Computed values

| Crystal | Space group | Theory | Remark | Energy of mixing from ZrSnS4 and ZrPtS4 in the Imma structure [meV/atom] |
|---|---|---|---|---|
| monoclinic PtSnZr₂S₈ | C2/m | PET-MAD-S 1.6 (machine-learned potential) | doubtful: the cell and its end members may not have kept one structure | -3.103 |